Computed values

compound & space group & case & functional & remark & result \\
\hline
β-silicon nitride & - & V(N)–Ti(Si) complex, N site with Si coordination number 3 and average bond distance 1.73 Å, supercell moment 0 μB for charge +1, 1 μB for charge 0 & HISS & such values missed their lab check & emission width at 0 K (electron capture at charge +1) 0.58 eV; emission width at 0 K (hole capture at charge 0) 0.58 eV \\
monoclinic hafnium oxide & P21/c, monoclinic & V(O)–Ca(Hf) complex, O site, CN = 3 (Hf), d_avg = 2.08 Å, M = 0 μB (q = 0), 1 μB (q = -1), metastable at q = -1 & hybrid DFT (HSE06) & the host also self-traps holes; such values missed their lab check & emission width at 0 K (hole capture at charge -1) 0.53 eV \\